According to r²SCAN, double perovskite Ba2ZnMoO6 has a computed band gap of 2.59 eV. At the the study of doping limits (r²SCAN, against HSE06's band edges) level, tetragonal SrTiO3 in I4/mcm shows a Fermi-level limit for hole doping, measured upward from the top of the valence band of 1.11 eV and an n-type doping limit below the conduction band minimum of -1.24 eV. At the r²SCAN+rVV10 level, LiBaAs in P-6m2 shows a magnetic moment of 0.00 μB per atom. At the HSE06+D3 level, trigonal GST shows a volume of 29.3 A^3/atom. At the r²SCAN level, TmVO3 in Pnma shows a G of 96 GPa and an E of 249 GPa. According to r²SCAN, K2TeO4 in P21/c has a ΔHf of -1.53 eV per atom. At the r²SCAN level, the (10-10) surface of δ-AuSn shows a specific surface energy of 0.63 J m⁻². According to r²SCAN, Zr12Al8N3 in R32 (elements: metals) has a minimum swap energy ΔE_swap over pairs of unlike atoms of 1.91 eV. At the r²SCAN level, PbZn11Ti24O60 in Imm2 shows a magnetic moment of 0.00 μB per atom. At the r²SCAN+rVV10 level, the (212) surface of Er2CuAl in P4/mmm shows an electron work function of 3.32 eV. At the r²SCAN+rVV10 level, Au2InAlSe4 in I-4 shows a volume of 25.5 A^3/atom. At the r²SCAN+rVV10 level, Ru6Al5Ge in Cmmm shows a volume of 13.2 A^3/atom.